DFT results

r²SCAN predicts that a (101̄1) slab of Zn₁₇Ho₂ in R3̄m (Zn-terminated, with 4 Zn beneath and, on the other side, Zn-terminated, with 2 Zn beneath) has an average surface energy of 1.27 J m⁻² and a mean surface stress (fxx + fyy)/2 (tension positive) of 1.2 N/m. HSE06 predicts that the (011) surface of BeGeAsP in I212121 (ending in half a plane of As over Ge, from the bulk band edges) has a conduction band minimum below the vacuum level of 3.74 eV. r2SCAN with HSE06 band edges predicts that Se vacancy in ZnRh2Se4 in Fd-3m (in the growth that favours it most) has a formation energy with the Fermi level at midgap of 1.95 eV. r2SCAN+rVV10 predicts that a (100) slab of Be₄CdTe₅ in I4̄m2 (Be4CdTe5-terminated, with Be4CdTe5 beneath) has an outward displacement of the outermost Cd atoms relative to the slab centre of -0.42 Å. r²SCAN gives a small hole polaron in triclinic CaGe₂O₅ a self-trapping energy of 0.87 eV, an Et − Ev of 2.08 eV, a lattice deformation energy of 1.21 eV and a migration barrier of 0.36 eV. r2SCAN with HSE06 band edges predicts that a vacancy on the oxygen sublattice in octalithium plumbate in R3̄ (remark: further charges may be stable) has a (2+/+) CTL above the VBM of 2.01 eV, a (2+/+) CTL below the CBM of 2.07 eV, a (+/0) CTL above the VBM of 2.21 eV and a (+/0) CTL below the CBM of 1.87 eV. r2SCAN+rVV10 predicts that the (210) surface of In3GaSb4 in P-43m (ending in half a plane of InGa over Sb) has an occupied surface-state energy relative to the VBM of 0.21 eV and an isotropic surface stress f (tensile positive) of 0.9 N/m. r²SCAN predicts that a (010) slab of InP₄N₇ in Pmn2₁ (terminated by In (out of InP₂), with 2 N, 2 P (out of InP₂) and 3 N beneath) has an outward displacement of the outermost In atoms relative to the slab centre of -0.17 Å.